Simulation summary

At the MACE-MPA-0 (machine-learned potential) level, Cs3RbPt2Cl12 (space group P-4m2, #115) shows a Hill-averaged shear modulus GH of 5.98 GPa, a Young's modulus (Voigt–Reuss–Hill average) of 14.79 GPa, a highest Gamma-point phonon wavenumber of the calculated cell of 318.4 cm-1, a ΔE_mix vs. Fm-3m Cs2PtCl6 and Fm-3m Rb2PtCl6 of 0.909 meV/atom, a Poisson's ratio (Voigt–Reuss–Hill average) of 0.236 and a vL (polycrystal) of 2.192 km s⁻¹.

According to r2SCAN, a free-standing 2D crystal of 3R-TaS2 (1 monolayer) has a density of states within about 0.2 eV of the Fermi energy of 0.724 states/eV per atom.

According to PBE+D3, a sheet of InGa3Se4 (space group Cm) (1 layer) (remark: doubtful) has an E_vac − E_CBM of 4.12 eV.

At the LDA+SOC level, a free-standing 2D crystal of Ge2SeTe (space group P2_1/m, #11) (1 monolayer) shows an ionisation energy of 4.51 eV.